DFT results

ωB97M(2)//PBE0-D3(BJ) gives the gas-phase reaction BMe2(NHEt) → BMe2(NH2) + C2H4 (remark: not checked against measurements) a ΔH‡ (298 K), one step of 355.9 kJ mol⁻¹.
r²SCAN molecular dynamics gives the recoil ejection of AlF from the surface of fluorinated α-Al2O3(1-102), with 8.2 terminal F and 8.2 bridging F per nm² (kick along the outward normal to the group AlF as a whole with ligands that it shared with its neighbours, which has 5 Al-O and 2 F-Al bonds to the surface and whose Al lies 3.19 Å below the highest atom, 1.22 nm² cell at 0 K, one trajectory after a recoil of 21.16 eV) a Δz of AlF at 59.94 fs of 3.56 Å, a Δz of AlF at 72.04 fs of 4.02 Å, a Δz of AlF at 87.09 fs of 4.54 Å, a Δz of AlF at 105.87 fs of 5.01 Å, a Δz of AlF at 122.83 fs of 5.50 Å and a Δz of AlF at 140.15 fs of 6.01 Å.
rev-vdW-DF2 gives Si2 adsorbed on Ru(10-15) (remark: an adsorbate's atoms are at most weakly bonded to each other) a net Bader charge of the adsorbate of 0.58 e, a ΔΦ_ads at an area of 1.35 nm² per adsorbate of 0.09 eV and an ω_max of the adsorbate (harmonic) of 283 cm-1.
r²SCAN+rVV10//rev-vdW-DF2 gives the reaction cyclo[CH(SiI3)CHCHCHCH]* → cyclo[CH(SiI2)CHCHCHCH]* + I* on Si-terminated Mo3Si(110) (remark: not checked against measurements) a reaction energy with each species adsorbed separately of -1.04 eV.
rev-vdW-DF2 predicts that an ordered monolayer of the alkyne C12H5F17 (R-C≡CH → RCC* + ½ H2, R = 1H,1H,2H,2H-perfluorodecyl) on bare Cu(111) (3.04 molecules per nm², 1 per cell) (remark: this kind of calculation missed its lab check; such changes were mostly too negative) has a ΔΦ of -0.42 eV.
RPBE gives an undercoordinated O with one Hf neighbor near the interface of amorphous HfO2 on monolayer WS2 (1.4 Å into the amorphous HfO2 from interface 1, total charge 0, reaction: O-H + H′2 → O-H′ + HH′) (remark: one path at one site in one model; more than one step, with one saddle converged; not checked against measurements) an ETS − [E(neutral passivated site) + E(H2, gas)] of 2.03 eV.
r²SCAN+rVV10//rev-vdW-DF2 predicts that the reaction MoBr4(g) + 2 H2O(g) → Mo(s) + O2(g) + 4 HBr(g) (remark: this method missed its lab check, putting depositions too far uphill) has an E_elec(products) − E_elec(reactants) of 6.19 eV, a Gibbs reaction energy at 200 °C, all gases at 1 bar each of 4.67 eV, a Gibbs reaction energy at 300 °C, all gases at 1 bar each of 4.44 eV and a Gibbs reaction energy at 400 °C, all gases at 1 bar each of 4.21 eV.
r²SCAN-D4//ωB97X-D3(BJ) gives Ta(NH2)3 → Ta(NH2)2 + NH2 (gas phase) (remark: not checked against measurements) a bond dissociation energy D_0 of 4.15 eV.
PBE0-D3(BJ)//ωB97X-D3(BJ) gives gaseous TeH (name: tellurium monohydride) (remark: not checked against measurements) a vertical IE of 9.06 eV, a first adiabatic ionization energy of 9.06 eV, a VEA of 1.98 eV and an E(neutral) − E(anion) at the anion's equilibrium geometry of 1.98 eV.
PBEsol on rescaled r²SCAN geometries predicts that brittle cleavage parallel to the (111) crystallographic plane of tantalum monocarbide (Fm-3m) (stepped fracture surface, in-plane cell vectors of 6.31 and 6.31 Å at 60° to each other) (remark: not checked against measurements) has a relaxed work of separation W_sep for the lowest-energy structure found with r2SCAN (both surfaces combined) of 6.89 J/m2.
r²SCAN molecular dynamics predicts that one impact of a neutral 6.8 eV Xe atom on bare Pt(111) (incident at 30° from the normal, on a line that passes 1.91 Å from Pt at the top and 0.58 Å from Pt at the top, slab at 0 K) (remark: one trajectory, not a mean) has an E_kin of the remaining atoms at the final time step (372 fs) of 2.41 eV, a ΔPE at the last time step (372 fs) of 1.28 eV and a final energy loss to the surrounding solid through damping after 372 fs of 0.88 eV.
ωB97X-D3(BJ) gives gaseous AgCl(PMe3)⁺ (doublet, cation of: chloro(trimethylphosphine)silver) a net atomic charge of silver in the Hirshfeld scheme of 0.54 e, a net atomic charge of chlorine in the Hirshfeld scheme of -0.20 e, a Hirshfeld charge on the trimethylphosphine ligand of 0.67 e, an Ag Hirshfeld spin population of 0.28, a Cl Hirshfeld spin population of 0.35 and a PMe3 Hirshfeld spin population of 0.37.